Calculated properties

1. InAlGaP$_{2}$As [C2]: GGA-PBEsol H$_{V}$ (empirical estimate) 5.919 GPa, longitudinal acoustic velocity (polycrystalline average) 5.455 km s⁻¹, transverse sound velocity v$_{t}$ of the polycrystalline aggregate 3.037 km s⁻¹, Debye temperature from elastic constants 355.7 K
2. lanthanum yttrium antimonide La$_{3}$YSb$_{4}$ [Cmmm]: r²SCAN density of states N(E) averaged over approximately E$_{F}$ ± 0.4 eV 0.115 states/eV per atom